Calculated properties

With r²SCAN, we obtain for an O atom (bonded to 3 Ga at 1.85 to 1.94 Å) in low-density non-crystalline InGaZnO₄ (mass density 4.75 g/cm³) (no defects, quench #1) (remark: such values missed their lab check; a learned potential made the glass) a NQCC C_Q for ¹⁷O of 4.09 MHz and an EFG asymmetry parameter η of 0.42.